Simulation summary

GaCu4La (space group Cmmm) by PET-OMAD-S (machine-learned potential) → G_Hill 29.05 GPa, Young's modulus E in the Hill approximation 79.20 GPa, polycrystalline Poisson's ratio ν (Hill average) 0.363, speed of sound (longitudinal, polycrystalline) 4.079 km/s, polycrystalline transverse sound velocity 1.890 km/s, elastic-constant Debye temperature T_D 252.9 K